aqueous-phase [WO2Cl(OH)2(H2O)]− (S = 0 state in a distorted octahedral environment) was studied in B3LYP-D4/C-PCM with no outer waters, where its bond length from W to Cl equals 2.648 Å, its bond length from W to oxo equals 1.741 Å, its bond length from W to hydroxide equals 1.948 Å and its bond length from W to water equals 2.444 Å.